* La2Pd5Au5 in Pmmm: r²SCAN unscreened Drude plasma frequency ħω_p 4.14 eV, lowest principal unscreened plasma frequency 3.90 eV, lowest plasmon energy ħω_pl 23.54 eV, plasmonic figure of merit −ε′/ε″ at 633 nm 0.22, solar-weighted absorptance of an optically thick sample 39 %, fraction of daylight transmitted by a 10-nm-thick film 23 %
* YPd12B4 in No. 204: r²SCAN unscreened Drude plasma frequency ħω_p 3.01 eV, plasmonic figure of merit −ε′/ε″ at 633 nm 0.23, solar-weighted absorptance of an optically thick sample 45 %, fraction of daylight transmitted by a 10-nm-thick film 30 %, mean imaginary part of the interband dielectric function from 800 to 2500 nm 37